{"formula": "hydrogen-terminated silicon (111) surface (one H per topmost atom) after replacing 0.9 hydrogen atoms per square nanometer with bromine", "case": "recoil ejection of SiBr from the surface, T = 0 K, supercell area 1.15 nm², one trajectory following a 18.78 eV outward normal recoil of the whole SiBr species, with its Si atom 2.26 Å deeper than the topmost atom and 3 Si–Si bonds to the surface", "xc": "r2SCAN molecular dynamics", "net spin moment inside the atomic spheres of the SiBr at 9.09 fs [Bohr magnetons]": 0.00, "net spin moment inside the atomic spheres of the SiBr at 18.56 fs [Bohr magnetons]": 0.00, "net spin moment inside the atomic spheres of the SiBr at 28.31 fs [Bohr magnetons]": 0.00, "net spin moment inside the atomic spheres of the SiBr at 38.43 fs [Bohr magnetons]": 0.22, "net spin moment inside the atomic spheres of the SiBr at 50.73 fs [Bohr magnetons]": 0.14, "net spin moment inside the atomic spheres of the SiBr at 61.79 fs [Bohr magnetons]": 0.16}